First-principles data

At the r²SCAN on HSE06 geometries level, a pair made of substitutional Mg on the Hf site and substitutional Sc on the Hf site in HfO2 (hafnium oxide) [Pca2_1, #29] (charge 0, spin 1/2, about C1 symmetry, nucleus: O with 2 Hf at 2.12 to 2.16 Å and 1 Mg at 2.43 Å, with the most spin) (remark: a lower, rearranged state exists; the electron may be partly the host's own) shows a ¹⁷O nuclear quadrupole coupling e²Qq/h of -12.3 MHz and a Voronoi atomic spin population ρ of 0.719 electrons. According to PBEsol on HSE06 geometries, a pair made of substitutional F on the O site and substitutional Fe on the Ga site in monoclinic gallium oxide (charge 0, spin 2, on the O site with 3 Ga at a mean 1.91 Å and the Ga site with 6 O at a mean 2.00 Å, about C1 symmetry, nucleus: O with 3 Ga at 1.84 to 2.03 Å and 1 Fe at 2.13 Å, 2.13 Å from the atom with the most spin) (remark: the sign means little, as η is near 1) has a ¹⁷O nuclear quadrupole coupling e²Qq/h of 2.72 MHz. According to r²SCAN on HSE06 geometries, Ca on Y's site next to F on O's site in cubic Y2O3 [Ia-3] (charge -1, spin 1/2, on the Y site with 6 O at a mean 2.28 Å, about C1 symmetry, nucleus: O with 4 Y at 2.21 to 2.30 Å, 4.55 Å from the atom with the most spin) (remark: the sign means little, as η is near 1) has a ¹⁷O nuclear quadrupole coupling e²Qq/h of -1.13 MHz. According to HSE06, Na on Mg's site next to a vacancy of O in MgO [Fm-3m] (charge 0, spin 1/2, about C4v symmetry, nucleus: O with 6 Mg at 2.09 to 2.14 Å, 3.67 Å from the atom with the most spin, mean of 4 alike) (remark: the sign means little, as η is near 1) has a ¹⁷O nuclear quadrupole coupling e²Qq/h of -0.56 MHz and an asymmetry parameter of the electric-field-gradient (EFG) tensor of 0.94. According to r²SCAN on HSE06 geometries, a pair made of substitutional Al on the Zr site and substitutional Y on the Zr site in HfZrO4 (HZO) [Pc, #7] (polar orthorhombic phase, Hf and Zr in alternate (001) planes, charge -1, spin 1/2, about C1 symmetry, nucleus: O with 1 Hf at 2.05 Å, 1 Zr at 2.12 Å and 1 Y at 2.14 Å, 2.93 Å from the atom with the most spin) (remark: this charge is never the stable one) has a ¹⁷O nuclear quadrupole coupling e²Qq/h of 1.52 MHz and a Voronoi atomic spin population ρ of 0.027 electrons. According to r²SCAN on HSE06 geometries, a pair made of substitutional F on the O site and substitutional F on the O site in theta-alumina (charge -1, spin 1/2, on the O site with 3 Al at a mean 1.83 Å and the O site with 3 Al at a mean 1.79 Å, about C1 symmetry, nucleus: O with 4 Al at 1.79 to 2.04 Å, 3.08 Å from the atom with the most spin) has a ¹⁷O nuclear quadrupole coupling e²Qq/h of -1.22 MHz and a Voronoi atomic spin population ρ of 0.048 electrons. At the r²SCAN on HSE06 geometries level, a pair made of substitutional Ge on the Si site and substitutional Zr on the Si site in α-quartz silica (charge -1, spin 1/2, about C1 symmetry, nucleus: O with 1 Si at 1.61 Å, 1 Ge at 1.95 Å and 1 Zr at 2.57 Å, 1.95 Å from the atom with the most spin) (remark: a lower, rearranged state exists) shows a ¹⁷O nuclear quadrupole coupling e²Qq/h of 3.80 MHz and a Voronoi atomic spin population ρ of 0.159 electrons. According to r²SCAN on HSE06 geometries, substitutional Co on the Ti site in antiferrodistortive strontium titanate (charge 0, spin 1/2, about C1 symmetry, nucleus: O with 1 Co at 1.83 Å, 1 Ti at 2.13 Å and 4 Sr at 2.63 to 2.79 Å, 1.83 Å from the atom with the most spin) (remark: some of the distortion may be the host's own) has a ¹⁷O nuclear quadrupole coupling e²Qq/h of -7.23 MHz and a Voronoi atomic spin population ρ of 0.082 electrons. At the r²SCAN on HSE06 geometries level, substitutional Ru on the Ti site in rutile titanium dioxide [P4_2/mnm, #136] (charge +3, spin 1/2, about Cs symmetry, nucleus: O with 3 Ti at 1.93 to 2.03 Å, 3.56 Å from the atom with the most spin, mean of 2 alike) shows a ¹⁷O nuclear quadrupole coupling e²Qq/h of -1.27 MHz and a Voronoi atomic spin population ρ of 0.010 electrons. At the PBEsol on HSE06 geometries level, a pair made of substitutional La on the Zr site and an O vacancy defect in zircon-type ZrSiO4 (charge 0, spin 1/2, about Cs symmetry, nucleus: O with 1 Si at 1.63 Å and 2 Zr at 2.13 to 2.34 Å, 3.3 Å from the atom with the most spin, mean of 2 alike) (remark: this charge is never the stable one; the sign means little, as η is near 1) shows a ¹⁷O nuclear quadrupole coupling e²Qq/h of -2.67 MHz. According to r²SCAN on HSE06 geometries, a pair made of substitutional Al on the Zr site and substitutional Si on the Zr site in monoclinic zirconia [P2_1/c, #14] (charge 0, spin 1/2, about C1 symmetry, nucleus: O with 1 O at 2.12 Å and 3 Zr at 2.16 to 2.22 Å, with the most spin) (remark: a lower, rearranged state exists) has a ¹⁷O nuclear quadrupole coupling e²Qq/h of -7.43 MHz and a Voronoi atomic spin population ρ of 0.538 electrons. According to r²SCAN on HSE06 geometries, interstitial N in InGaZnO4 [P2/m] (Ga and Zn ordered in rows, charge 0, spin 1/2, about Cs symmetry, nucleus: O with 1 Zn at 1.99 Å and 3 In at 2.13 to 2.18 Å, 3.84 Å from the atom with the most spin, mean of 2 alike) has a ¹⁷O nuclear quadrupole coupling e²Qq/h of 0.98 MHz and a Voronoi atomic spin population ρ of 0.009 electrons. At the DD-PBE0 on HSE06 geometries level, Mn on Hf's site in HfSiO4 [I41/amd] (charge -1, spin 2, about C2v symmetry, nucleus: O with 1 Si at 1.64 Å, 1 Mn at 1.97 Å and 1 Hf at 2.28 Å, 1.97 Å from the atom with the most spin, mean of 2 alike) (remark: the sign means little, as η is near 1) shows a ¹⁷O nuclear quadrupole coupling e²Qq/h of -4.58 MHz. According to r²SCAN on HSE06 geometries, a pair made of substitutional Sb on the Sn site and substitutional Zn on the Sn site in cassiterite (tin dioxide) (charge +1, spin 1, about C1 symmetry, nucleus: O with 2 Sn at 2.14 to 2.16 Å and 1 Zn at 2.29 Å, with the most spin) has a ¹⁷O nuclear quadrupole coupling e²Qq/h of -12.3 MHz and a Voronoi atomic spin population ρ of 0.834 electrons. At the r²SCAN on HSE06 geometries level, Ag on Zn's site next to N on O's site in wurtzite ZnO [P63mc] (charge +2, spin 1, about Cs symmetry, nucleus: O with 4 Zn at 1.91 to 2.06 Å, 4.68 Å from the atom with the most spin) (remark: the sign means little, as η is near 1) shows a ¹⁷O nuclear quadrupole coupling e²Qq/h of 1.27 MHz. According to r²SCAN on HSE06 geometries, a pair made of substitutional N on the O site and substitutional Si on the Ge site in rutile germanium dioxide (charge 0, spin 1/2, about C2v symmetry, nucleus: O with 3 Ge at 1.87 to 1.90 Å, 2.88 Å from the atom with the most spin, mean of 2 alike) has a ¹⁷O nuclear quadrupole coupling e²Qq/h of 7.62 MHz and a Voronoi atomic spin population ρ of -0.004 electrons. According to HSE06, Ge on La's site next to interstitial O in hexagonal La2O3 [P-3m1] (charge +2, spin 1/2, about C1 symmetry, nucleus: O with 4 La at 2.35 to 2.41 Å and 1 O at 2.57 Å, 2.57 Å from the atom with the most spin) (remark: the sign means little, as η is near 1) has a ¹⁷O nuclear quadrupole coupling e²Qq/h of -0.35 MHz and an asymmetry parameter of the electric-field-gradient (EFG) tensor of 0.98.